| formula | symmetry | system | functional | remark | result |
|---|---|---|---|---|---|
| proton dissociation step [Bi(C2H3N3)(H2O)7]^3+ <=> [Bi(C2H3N3)(OH)(H2O)6]^2+ + H^+ in water | - | ligand, in any protonation state: 1,2,4-triazole | ωB97M-V/SMD//B3LYP-D4 with 12 explicit outer waters | this method missed its lab check; the method's mean absolute error on like measurements is 1.6 log units | dissociation constant (pKa, 25 °C) 0.9; standard Gibbs energy of reaction (ΔrG°) at 25 °C 5.1 kJ mol⁻¹ |
| nitrogen substituting for oxygen in amorphous indium zinc oxide with In:Zn = 1:5 | - | Fermi level at Ec, μ referenced to ½E[N2] and ½E[O2] | DFT-r2SCAN | a learned potential made the glass; not checked against measurements, and a related check on crystals missed; a single hole may be bound too weakly | standard deviation of the defect formation energy across sites (q = 0) 0.12 eV |
| N2H4/Pt(111) adsorption system | - | - | rev-vdW-DF2 | this method missed its lab check | ΔE_ads (negative for stable adsorption) -1.53 eV; ΔE_form (ref. NH3(g) and H2(g)) 0.36 eV |
| cubic ruthenium aluminide (RuAl) | Pm-3m | boron trapped by the ruthenium vacancy, B next to 7 Ru and 1 Al, one Al atom moved from its own site to a site of Ru, including the vacancy's formation, B taken from α-rhombohedral B, removed Ru referred to the pure element | DFT-r2SCAN | not checked against measurements | energy of solution ΔE_sol (ZPE not included) 1.84 eV |
| cubic indium arsenide (InAs) | F-43m | coherent twin boundary with (111) as the twin plane, rotation-type twin, normal tensile strain ε⊥ = 3%, enthalpy at the fixed stress of that strain | LDA on r2SCAN geometries | not checked against measurements | fault energy per unit area 14.9 mJ/m² |
| bare C54-phase TiSi2(001) | - | Si atom (in H7NSi3; bonded to 2 H and N, and to Ti of the surface) of reacted trisilylamine (split into H8NSi3 (on Si and Ti) and H (on Si and Ti)), coverage = 0.64/nm2 | PBEsol ΔSCF on r2SCAN+rVV10 geometries | not checked against measurements; the thin slab distorts; the surface is metastable, as it has a lower form; other products may be lower | chemical shift of the silicon 2p3/2 binding energy relative to silicon bound to 3 H and N in SiH3(NSi2H6) vapour, after adding the work function that the surface has before adsorption -3.31 eV |
| 4H-SiC (P63mc) doped with arsenic to 3.0×10²¹ cm⁻³ (6.25% of the silicon sites) | - | neutral dopant in a periodic supercell, quasi-cubic site with 4 C neighbors, undoped r2SCAN lattice parameters, 3m site symmetry, without SOC | DFT-r2SCAN | not checked against measurements; another form is close in energy, and other methods may prefer it; the Fermi level is uncertain | Fermi energy measured from the bottom of the conduction band 0.404 eV |
| low-density amorphous InGaZnO4 (4.75 g/cm³) | - | O atom (bonded to 1 In and 3 Zn; 3.62 Å from the defect) at an O vacancy holding one H (charge +1; as H on metal; the missing O was bonded to 2 In and 1 Ga; nearest metals Ga at 1.8 Å, In at 2.3 Å, In at 2.4 Å, Ga at 3.3 Å and Zn at 3.4 Å) | LAK on r2SCAN geometries | such values missed their lab check; a learned potential made the glass | ¹⁷O C_Q 2.98 MHz |
| gaseous MoClBr⁺ | - | quartet, cation of: bromochloromolybdenum | ωB97X-D3(BJ) | - | r(Mo-Cl) 2.160 Å; r(Mo-Br) 2.294 Å; bromine–molybdenum–chlorine angle 128 deg |
| amorphous InGaZnO_x (In/Ga/Zn molar ratio 1/2/1) | - | In atom (bonded to 5 O; to 6 O without the defect; 2.87 Å from the defect) at an O vacancy (charge +2; the missing O was bonded to 1 In, 1 Ga and 1 Zn; nearest metals Zn at 2.1 Å, Ga at 2.7 Å, In at 2.9 Å, Zn at 3.4 Å and Ga at 3.5 Å) | DFT-r2SCAN | not checked against measurements; a learned potential made the glass; includes a lasting rearrangement of the glass; without the cell's charged background, about 0.2 eV higher per unit of positive charge; with the core hole its sign may differ | initial-state chemical shift of the In 1s binding energy from its mean in the defect-free film -0.05 eV; change in the atom's initial-state In 1s binding energy on introducing the defect 0.01 eV |
| bare Mo(110) surface | - | band of the in-plane vibration of H bonded to three Mo (the higher in wavenumber of 2 such; one mode per cell) at the reacting site before the step Cl* + H* → HCl (earlier: HCl dissociates at a bond to H), lateral cell size 1.1 nm² | DFT-PBEsol | not checked against measurements | absolute IR intensity A per cell (E-field perpendicular to the surface) 0.1 km/mol |
| amorphous InGaZnO_x (In/Ga/Zn molar ratio 1/4/1) | - | Ga atom (bonded to 6 O; 3.86 Å from the defect) at interstitial H (charge -1; as a hydroxyl; nearest metals Ga at 2.4 Å, Zn at 2.5 Å, Zn at 2.5 Å, Ga at 2.8 Å and In at 3.0 Å) | LAK on r2SCAN geometries | such values missed their lab check; a learned potential made the glass; it may ionize in a larger cell; metals trap two of the electrons, and in HSE06 such forms are almost never as stable as charge +1 | ⁷¹Ga NMR quadrupolar coupling parameter C_Q -7.7 MHz |
| the gas-phase dissociative electron attachment e⁻ + BF3(thf) → BF2(thf)⁻ (as loosely held pieces) + F | - | thf: tetrahydrofuran | ωB97M-V//ωB97X-D3(BJ) | not checked against measurements | thermochemical onset at 0 K 6.49 eV |
| AlMe2Cl adsorbed on bare bixbyite Y2O3(111) | - | coverage 0.52 × 10¹⁴ cm⁻², molecular state | RPA@PBEsol//r2SCAN+rVV10 | not checked against measurements; partly dissociated, with a bond stretched by over 18%; counts from the monomer, though the vapour can be largely dimers | binding energy to the surface (negative if bound) -3.39 eV |
| amorphous SiO2 with 4.1 OH per nm², carrying the product of O-H* + Mo(C6H6)2 → O-Mo(C6H6)(C6H6·H)* | - | reaction Mo(C6H6)(C6H6·H)* + H2 → Mo(C6H6·H)(H2)* + C6H6 (with further changes of bonds, with the co-reactant's H-H bond parted), 1.45 nm² supercell, gas pressure 10 Pa | transition-state theory on r2SCAN+rVV10 | not checked against measurements; a lower path may exist; from a constrained structure, not a true saddle; one patch of a glass that a learned potential made; the precursor's own reaction is doubtful; the slab has a lower form; with estimated vibrations | lg(A/s⁻¹) for the forward reaction of the adsorbed reactant, T = 250 °C 11.7; log10 of the first-order rate constant for reaction of the adsorbed species, in s⁻¹, at 250 °C 0.6 |
| reaction Ir(acac)* → Ir* + acac* on Al/Ir-terminated IrAl(110) | - | acac: acetylacetonate | harmonic transition-state theory on optB88-vdW//rev-vdW-DF2 | the same calculation in rev-vdW-DF2 missed its lab check on barriers; the saddle is mainly another motion than the bond's breaking | log10(kf/s⁻¹) at 200 °C 1.9; log10(kf/s⁻¹) at 300 °C 3.8; log10(kf/s⁻¹) at 400 °C 5.2; log10 of the backward rate constant in site⁻¹ s⁻¹ at 300 °C and unit coverages 4.4 |